Computed values

According to r2SCAN+rVV10, substitutional Ru on the Mo site with an adjacent H adatom in freestanding single-layer 2H-MoS2 (remark: not checked against measurements) has a formation energy when neutral (from hcp Ru, H2 gas and bcc Mo) of 3.21 eV.

At the HSE06 level, the Ni adatom on freestanding monolayer 2H-WS2 under 4% biaxial tensile strain (remark: a hybrid suits the metal reservoir poorly; not checked against measurements) shows a zero-charge defect formation energy, bulk fcc nickel reservoir of 1.57 eV.

At the rev-vdW-DF2 level, Os substitutional at the Pt site of freestanding single-layer 1T-PtS2 (remark: a lower bound, as the guest's own compounds aren't counted; not checked against measurements) shows a formation enthalpy of the neutral defect, ΔHf(q = 0), Pt-rich, Os chemical potential set by hcp Os of 1.58 eV and a formation enthalpy of the neutral defect, ΔHf(q = 0), S-rich, Os chemical potential set by hcp Os of 0.59 eV.

According to r2SCAN+rVV10, 2Cl_Se (adjacent sites, opposite Se planes) in freestanding 1L 2H-WSe2 (remark: not checked against measurements) has a formation energy for charge state q = 0, with μ_Se from solid Se and the other species referenced to Cl2 gas of 1.59 eV.

According to HSE06, Ni on S's site in free-standing monolayer 1T-SnS2 (remark: the same atoms are lower as another defect; a hybrid suits the metal reservoir poorly; a lower bound, as the guest's own compounds aren't counted; not checked against measurements) has an E^f(q = 0) at the Sn-rich limit, Ni chemical potential set by bulk fcc Ni of 1.83 eV and an E^f(q = 0) at the S-rich limit, Ni chemical potential set by bulk fcc Ni of 2.51 eV.

According to HSE06, substitutional defect Ru_Te in an unsupported 2H-MoTe2 sheet one monolayer thick (remark: a hybrid suits the metal reservoir poorly; a lower bound, as the guest's own compounds aren't counted; not checked against measurements) has a formation enthalpy of the neutral defect, ΔHf(q = 0), Mo-rich, Ru chemical potential set by hcp Ru of 2.96 eV and a formation enthalpy of the neutral defect, ΔHf(q = 0), Te-rich, Ru chemical potential set by hcp Ru of 3.46 eV.

According to r2SCAN+rVV10, Hf atom occupying the N lattice site of a freestanding h-BN single layer (remark: the same atoms are lower as another defect; depends on the cell's size; not checked against measurements) has a formation energy when neutral (from hcp Hf and N2 gas) of 10.82 eV.

According to r2SCAN+rVV10, vanadium on In's site in free-standing monolayer InSe (remark: a lower bound, as the guest's own compounds aren't counted; not checked against measurements) has an E_form of the neutral defect, In-rich, V reference: bcc bulk of 0.79 eV and an E_form of the neutral defect, Se-rich, V reference: bcc bulk of -0.41 eV.